rev-vdW-DF2 run on Br in place of one N atom 4.3 Å below the TiN(100) surface (remark: this method missed its lab check on pure metals) finished: substitution energy (Br taken from gaseous HBr minus ½ H2, N returned to gaseous NH3 minus 3/2 H2) = 6.47 eV
ωB97M-V//ωB97X-D3(BJ) run on gaseous Sc(MeCp), name: (methylcyclopentadienyl)scandium finished: change in cation energy upon geometry optimization from the neutral structure = -0.04 eV, energy of the relaxed anion relative to the anion at the neutral geometry = -0.06 eV
r²SCAN run on manganese at a Σ = 17 (410)[001] symmetrical tilt boundary in an fcc copper bicrystal, one solute atom per 0.79 nm² (remark: not checked against measurements) finished: FS segregation energy with the solute in its most stable site on either fracture surface, substitutional site in bulk Cu as zero (negative = bound) = -0.20 eV
one-shot HSE06 on r2SCAN+rVV10 orbitals and geometries run on unsupported (110) thin film of polar orthorhombic HfO2 (space group Pmn21) with a thickness of 5 metal-atom layers, indexed on a 3.4 × 5.1 × 3.8 Å cell, with 2 H2O taken up on each face per 47 Å² cell (remark: this method missed its lab check; sensitive to the arrangement of H; the k-mesh can miss a band edge) finished: bulk-based ionization potential (IP) of the surface with higher E_vac = 7.60 eV, ionisation energy from the bulk band edge (face with the lower vacuum level) = 7.57 eV
LAK run on AgBiO3 (silver bismuthate) (space group R-3, no. 148), r2SCAN structure (remark: its Fermi surface is small, so slight doping could change this greatly) finished: ballistic conductance per unit area across the (0001) plane = 0.0354 ×10¹⁵ S/m², ballistic conductance per unit area across the (10-10) plane = 0.0318 ×10¹⁵ S/m², ballistic conductance per unit area across the (11-20) plane = 0.0318 ×10¹⁵ S/m², ballistic conductance per unit area across the (10-11) plane = 0.0327 ×10¹⁵ S/m²
LAK + Boltzmann transport with a constant mean free path run on fluorite-type ScH2 (space group Fm-3m), r2SCAN structure (remark: the same calculation in r2SCAN missed its lab check) finished: ordinary Hall coefficient R0 in the weak-field limit at 295 K (negative for electron-like carriers) = 0.140 ×10⁻¹⁰ m³/C
PBEsol on r2SCAN+rVV10 geometries run on Zr in place of Hf at the 180° domain wall on (010) in polar orthorhombic (Pca21) Hf0.5Zr0.5O2, with the tetragonal pattern kept and the polar layers in register, cations ordered in planes that alternate along c, at +1% biaxial strain across the polar axis, charge 0, defect at (0, 0, 0) of the non-polar parent's cell, one defect per 53 Å² of wall (remark: not checked against measurements) finished: Eb to the domain wall (positive if attractive) = 0.016 eV, magnitude of the energy change of the defect from one domain to the other = 0.000 eV
PBEsol (partly with r2SCAN force constants) + T-matrix and Boltzmann transport run on ZB gallium arsenide, P-for-Ga substitution, charge +1, 1 unpaired electron, no free-carrier scattering, 1e20 defects/cm³ (remark: the same calculation in r2SCAN missed its lab check on dopants that give free carriers; the defect's scattering is probably a little low; leaves out scattering by the defect's spin or reorientation; from a small supercell, whose images affect the defect strongly) finished: lattice thermal conductivity κL at 300 K for a boundary mean free path of 20 nm = 4.73 W/m-K, lattice thermal conductivity κL at 300 K for a boundary mean free path of 100 nm = 8.52 W/m-K, lattice thermal conductivity κL at 300 K for a boundary mean free path of 1000 nm = 13.3 W/m-K
rev-vdW-DF2//PBE0-D3(BJ) run on gas-phase reaction AlH2(CH3CH(CH3)O) → AlH3 + CH3C(CH3)O (remark: the same calculation in ωB97M-V missed its lab check on main-group barriers; the saddle lies below the separated products) finished: activation enthalpy of an individual reaction step at 298 K = 113.3 kJ/mol
TASK run on defect complex of an oxygen vacancy and an added sulfur atom near the a-Al2O3/a-InGa3Zn2O8 heterointerface, 0.3 Å into the amorphous InGa3Zn2O8 from interface 1 (remark: one site in one model; the glass itself may hold the carrier; includes a wider rearrangement of the stack; an unsure charge correction; the same calculation in HSE06 missed its lab check) finished: Fermi level above the amorphous InGa3Zn2O8 VBM at which charge states +4 and 0 have equal formation energy = 0.70 eV
PBEsol run on S at the fcc Rh Σ7 (321)[-111] symmetric tilt GB, one solute atom per 0.81 nm² (remark: only its sign in r2SCAN was checked against measurements; a lower, rearranged form isn't counted) finished: change in Griffith work of interfacial separation per solute atom (Rice-Wang, negative if embrittling), solute at the energetically preferred site on either fracture surface = -1.83 eV
r2SCAN+rVV10 run on free-standing (101) slab of polar orthorhombic (Pca21) Hf0.5Zr0.5O2 with 8 cation layers, polar axis c, Hf and Zr in alternate planes, at +1.5% biaxial strain, bare (remark: not checked against measurements; it may have no barrier to the lower form; only metastable) finished: average cation Bader charge in cation layer 7 (counted from the positive polar surface) = 2.66 e, average cation Bader charge in cation layer 8 (counted from the positive polar surface) = 2.58 e